Simulation summary

Rh<sub>3</sub>Pt<sub>2</sub>Ni (P3m1); DFT-PBEsol (remark: not the ground state); D(E) averaged from about 0.2 eV below to about 0.2 eV above E<sub>F</sub> 1.868 states/eV per atom; spin polarization ratio near the Fermi energy -4.61 %; max. atomic spin moment m<sub>s</sub> 0.727 μB
ZrW2C2 (Immm); r2SCAN+SOC; D(E) averaged from about 0.2 eV below to about 0.2 eV above E<sub>F</sub> 0.450 states/eV per atom
Sr<sub>2</sub>Au<sub>2</sub>InGa<sub>5</sub> (C2), using the Sr<sub>2</sub>Zn<sub>2</sub>InGa<sub>5</sub> cell parameters; DFT-r2SCAN; D(E) averaged from about 0.2 eV below to about 0.2 eV above E<sub>F</sub> 0.357 states/eV per atom
Zr2CoRh (Cmmm); AM05; D(E) averaged from about 0.2 eV below to about 0.2 eV above E<sub>F</sub> 0.907 states/eV per atom
Cd<sub>3</sub>NbAu<sub>4</sub> (P4/mmm), using the Mg<sub>3</sub>NbAu<sub>4</sub> cell parameters; DFT-PBEsol; D(E) averaged from about 0.2 eV below to about 0.2 eV above E<sub>F</sub> 0.399 states/eV per atom
iron platinum (FePt) (Pm-3m); SCAN (remark: not the ground state); D(E) averaged from about 0.2 eV below to about 0.2 eV above E<sub>F</sub> 1.022 states/eV per atom; average Fermi velocity 3.863 10⁵ m/s; spin polarization ratio near the Fermi energy -72.82 %; max. atomic spin moment m<sub>s</sub> 3.232 μB; ΔE relative to P4/mmm 191.0 meV per atom [experiment: FePt (CuAuI type, P4/mmm): ordered moment 2.8 μB (for Fe, 300 K, ordered, moment parallel to c, neutron diffraction)]
AuIn (Pnma); rev-vdW-DF2; D(E) averaged from about 0.2 eV below to about 0.2 eV above E<sub>F</sub> 0.279 states/eV per atom
CuSi (P6<sub>3</sub>/mmc); DFT-HSE06 (remark: doubtful); D(E) averaged from about 0.2 eV below to about 0.2 eV above E<sub>F</sub> 0.306 states/eV per atom
NiCu5 (Cmmm), at 10 GPa; vdW-DF2; D(E) averaged from about 0.2 eV below to about 0.2 eV above E<sub>F</sub> 0.365 states/eV per atom
IrCo2Cu2Al (Imm2), at 12 GPa; DFT-r2SCAN; D(E) averaged from about 0.2 eV below to about 0.2 eV above E<sub>F</sub> 0.709 states/eV per atom; spin polarization ratio near the Fermi energy -44.37 %; max. atomic spin moment m<sub>s</sub> 1.722 μB
FePtNi<sub>4</sub> (C2/m); BEEF-vdW; D(E) averaged from about 0.2 eV below to about 0.2 eV above E<sub>F</sub> 0.810 states/eV per atom; spin polarization ratio near the Fermi energy -60.45 %; max. atomic spin moment m<sub>s</sub> 2.853 μB
MnFeAu4Zn2 (P4/mmm); mBEEF; D(E) averaged from about 0.2 eV below to about 0.2 eV above E<sub>F</sub> 0.378 states/eV per atom; spin polarization ratio near the Fermi energy -29.35 %; max. atomic spin moment m<sub>s</sub> 4.212 μB
AgCu<sub>2</sub>Br<sub>4</sub> (P-42m), P = 1 GPa; DFT-r2SCAN; D(E) averaged from about 0.2 eV below to about 0.2 eV above E<sub>F</sub> 0.943 states/eV per atom
Ir<sub>5</sub>Ni (Cmmm), using the Co<sub>5</sub>Ni cell parameters; HSEsol; D(E) averaged from about 0.2 eV below to about 0.2 eV above E<sub>F</sub> 0.668 states/eV per atom
CoAgCuAl (Pmmm); DFT-r2SCAN (remark: doubtful: a missing or small moment may come from starting with too little spin, or none); D(E) averaged from about 0.2 eV below to about 0.2 eV above E<sub>F</sub> 0.517 states/eV per atom; average Fermi velocity 3.260 10⁵ m/s
Ir3Co (I4/mmm); WC; D(E) averaged from about 0.2 eV below to about 0.2 eV above E<sub>F</sub> 1.210 states/eV per atom; average Fermi velocity 4.266 10⁵ m/s; spin polarization ratio near the Fermi energy 2.26 %; max. atomic spin moment m<sub>s</sub> 0.914 μB
cobalt digermanide (CoGe<sub>2</sub>) (C2/m), under biaxial strain of +1% in the (001) plane; r2SCAN+rVV10; D(E) averaged from about 0.2 eV below to about 0.2 eV above E<sub>F</sub> 0.477 states/eV per atom
Ti<sub>3</sub>NbCu<sub>3</sub> (R3m); DFT-PBEsol; D(E) averaged from about 0.2 eV below to about 0.2 eV above E<sub>F</sub> 1.044 states/eV per atom
CoNi<sub>3</sub>Se<sub>4</sub> (P-43m); DFT-r2SCAN; D(E) averaged from about 0.2 eV below to about 0.2 eV above E<sub>F</sub> 0.615 states/eV per atom; spin polarization ratio near the Fermi energy 49.25 %; polycrystalline shear modulus in the Voigt-Reuss-Hill approximation 23.43 GPa; aggregate Young's modulus Y (VRH) 61.11 GPa; C11 88.27 GPa; C12 33.87 GPa
Ca<sub>2</sub>Al<sub>3</sub>Ga<sub>5</sub> (Amm2), under biaxial strain of +3% in the (010) plane; BLYP; D(E) averaged from about 0.2 eV below to about 0.2 eV above E<sub>F</sub> 0.235 states/eV per atom
Ru<sub>2</sub>FeAl (Fm-3m); DFT-HSE06 (remark: not the ground state); D(E) averaged from about 0.2 eV below to about 0.2 eV above E<sub>F</sub> 0.545 states/eV per atom; spin polarization ratio near the Fermi energy 69.07 %; max. atomic spin moment m<sub>s</sub> 3.393 μB
Au<sub>6</sub>InAl (P4/mmm); r2SCAN+SOC; D(E) averaged from about 0.2 eV below to about 0.2 eV above E<sub>F</sub> 0.303 states/eV per atom
CaCuOSe (P4/nmm); DFT-r2SCAN; D(E) averaged from about 0.2 eV below to about 0.2 eV above E<sub>F</sub> 0.871 states/eV per atom
CrRu<sub>2</sub> (C2/m), under biaxial strain of +1.2% in the (001) plane; DFT-PBEsol; D(E) averaged from about 0.2 eV below to about 0.2 eV above E<sub>F</sub> 1.049 states/eV per atom; strain energy 5.862 meV per atom; avg. in-plane stress (+ = tension) 6.682 GPa
Y<sub>2</sub>Sc<sub>2</sub>BiTe<sub>3</sub> (Cmmm); SCAN; D(E) averaged from about 0.2 eV below to about 0.2 eV above E<sub>F</sub> 0.587 states/eV per atom
antiperovskite Y<sub>3</sub>SnC; WC; D(E) averaged from about 0.2 eV below to about 0.2 eV above E<sub>F</sub> 0.447 states/eV per atom
W6SnPb (Pm-3); WC; D(E) averaged from about 0.2 eV below to about 0.2 eV above E<sub>F</sub> 0.542 states/eV per atom
Nb2AlC (P63/mmc), on the lattice of Nb2InC; DFT-PBEsol; D(E) averaged from about 0.2 eV below to about 0.2 eV above E<sub>F</sub> 0.436 states/eV per atom
ZrMoSe<sub>4</sub> (P2/m); DFT-HSE06; D(E) averaged from about 0.2 eV below to about 0.2 eV above E<sub>F</sub> 0.266 states/eV per atom
Mo<sub>3</sub>Pt<sub>4</sub>Co (Cmm2), using the Mo<sub>3</sub>Ru<sub>4</sub>Co cell parameters; WC; D(E) averaged from about 0.2 eV below to about 0.2 eV above E<sub>F</sub> 0.905 states/eV per atom
Fe3Ni2 (P4/mmm); DFT-PBEsol; D(E) averaged from about 0.2 eV below to about 0.2 eV above E<sub>F</sub> 0.719 states/eV per atom; spin polarization ratio near the Fermi energy -9.43 %; max. atomic spin moment m<sub>s</sub> 2.512 μB [experiment: Fe0.6Ni0.4 (alloy, Fm-3m): ordered moment 2.44 μB (polycrystal, for Fe, 298 K, disordered, neutron scattering)]
HfMoN2 (P-6m2), -2.25% biaxial strain in the (10-10) plane, other dimensions held; DFT-PBEsol; D(E) averaged from about 0.2 eV below to about 0.2 eV above E<sub>F</sub> 0.348 states/eV per atom; strain energy 27.02 meV per atom; avg. in-plane stress (+ = tension) -18.13 GPa